When a Si-for-B substitution in Ca$_4$LiB$_3$N$_6$ (Im$\bar{3}$m, #229) (site fraction 1/6) is calculated with HSE06, the theoretical max. energy gap near E$_F$ is 1.463 eV, the theoretical HOMO-LUMO energy gap ΔE$_{HL}$ is 1.463 eV, the total spin moment m$_s$ of the cell is 1 μB and the highest spin magnetic moment among all atomic sites is 0.151 μB. We ran HSE06 on Bi substituting for Hf (site 1 of 3) in Hf3SnO8 (P2) (1 in 6) and found that its theoretical max. energy gap near E$_F$ is 2.499 eV, its theoretical HOMO-LUMO energy gap ΔE$_{HL}$ is 0.778 eV, its total spin moment m$_s$ of the cell is 1 μB and its highest spin magnetic moment among all atomic sites is 0.168 μB. When CdGePAs (Cc, #9) is calculated with PBEsol, the theoretical max. energy gap near E$_F$ is 0.234 eV and the theoretical HOMO-LUMO energy gap ΔE$_{HL}$ is 0.234 eV. We ran HSE06+D3(BJ) on neutral antisite Se on the Sn sublattice (site 1 of 4) in Sn$_4$ZrS$_7$Se$_3$ (P3m1, #156) (supercell of 45 atoms) and found that its theoretical max. energy gap near E$_F$ is 1.269 eV and its theoretical HOMO-LUMO energy gap ΔE$_{HL}$ is 1.269 eV. When Zn$_2$CdBe$_2$Se$_5$ (R3m, #160) is calculated with DSH, the theoretical max. energy gap near E$_F$ is 2.868 eV and the theoretical HOMO-LUMO energy gap ΔE$_{HL}$ is 2.868 eV. We ran vdW-DF on an In-for-Zn substitution in MnZnCa$_3$O$_6$ (R$\bar{3}$c, #167) (site fraction 1/4) (remark: not the ground state) and found that its theoretical max. energy gap near E$_F$ is 1.616 eV and its theoretical HOMO-LUMO energy gap ΔE$_{HL}$ is 0.000 eV. When In2GaAl3As6 (P1) is calculated with LDA, the theoretical max. energy gap near E$_F$ is 0.541 eV and the theoretical HOMO-LUMO energy gap ΔE$_{HL}$ is 0.541 eV. When a neutral P vacancy defect in Al$_5$NP$_4$ (I$\bar{4}$, #82) (supercell of 30 atoms) is calculated with RS-DDH, the theoretical max. energy gap near E$_F$ is 0.873 eV, the theoretical HOMO-LUMO energy gap ΔE$_{HL}$ is 0.632 eV, the total spin moment m$_s$ of the cell is 1 μB and the highest spin magnetic moment among all atomic sites is 0.069 μB. When neutral Li at an interstitial site in ordered Cs$_{0.5}$Na$_{0.5}$PbBr$_3$ (R3, #146) (supercell of 30 atoms) is calculated with r²SCAN, the theoretical max. energy gap near E$_F$ is 1.944 eV and the theoretical HOMO-LUMO energy gap ΔE$_{HL}$ is 1.152 eV. When W3Mo2S5Se5 (Cm) is calculated with revM11, the theoretical max. energy gap near E$_F$ is 5.565 eV and the theoretical HOMO-LUMO energy gap ΔE$_{HL}$ is 5.565 eV. Measurements on undoped HgCu2GeS4 (high-temperature orthorhombic, Pmn21) find a band gap of 1.6 eV. We ran HSE06 on a Pd-for-Cu substitution in stannite-type HgCu$_2$GeS$_4$ (site fraction 1/8) and found that its theoretical max. energy gap near E$_F$ is 0.262 eV and its theoretical HOMO-LUMO energy gap ΔE$_{HL}$ is 0.000 eV. We ran HSE06 on Si substituting for Sn in Ag2HgSnSe4 (Pmn21) (1 in 4) and found that its theoretical max. energy gap near E$_F$ is 0.596 eV and its theoretical HOMO-LUMO energy gap ΔE$_{HL}$ is 0.596 eV. Experiment gives undoped V2O5 (Pmmn) a band gap of 2.2 eV (indirect). When a Ni-for-vanadium substitution in alpha-vanadium pentoxide (Pmmn, #59) (site fraction 1/8) is calculated with GW (G0W0 from r²SCAN), the theoretical max. energy gap near E$_F$ is 2.091 eV and the theoretical HOMO-LUMO energy gap ΔE$_{HL}$ is 2.091 eV. When undoped SnSe2 (trigonal, P-3m1) is measured, the band gap is 0.97 eV. We ran r²SCAN+D3(BJ) on a Te-for-Se substitution in CdI2-type tin diselenide (site fraction 1/18) and found that its theoretical max. energy gap near E$_F$ is 0.794 eV and its theoretical HOMO-LUMO energy gap ΔE$_{HL}$ is 0.794 eV. When ordered In$_{0.5}$Ga$_{0.5}$F$_3$ (P$\bar{3}$1c, #163) is calculated with DD-r²SCANH, the theoretical max. energy gap near E$_F$ is 10.38 eV and the theoretical HOMO-LUMO energy gap ΔE$_{HL}$ is 10.38 eV. We ran WC on ordered Ba$_{0.5}$Sr$_{0.25}$Ca$_{0.25}$Te (P2/m, #10) and found that its theoretical max. energy gap near E$_F$ is 1.435 eV and its theoretical HOMO-LUMO energy gap ΔE$_{HL}$ is 1.435 eV.